Calculated properties

LiCuPa2S5 (space group #36) by r²SCAN shifted to the HSE06 gap => static index of refraction (electronic only) 3.89, clamped-ion dielectric permittivity ε(∞) 15.2, refractive index at 589 nm 3.22, static electronic birefringence 0.781, optical anisotropy Δn (589 nm) 0.742, direct-transition absorption onset at α = 1 × 10⁴ cm⁻¹ 0.70 eV
MoGaGe (space group P3212) by r²SCAN => elastic constant C11 328 GPa, elastic constant C12 75.2 GPa, elastic constant C13 92.9 GPa, elastic constant C33 406 GPa, elastic constant C44 106 GPa, elastic constant C15 -3.1 GPa